DFT (r2SCAN) predicts that Na2CdSi2O6 (Pmn21, no. 31) has an energy above the ground-state hull of 9 meV per atom, a cohesive energy per atom of 5.16 eV/atom and a mass per unit volume of 3.80 g/cc.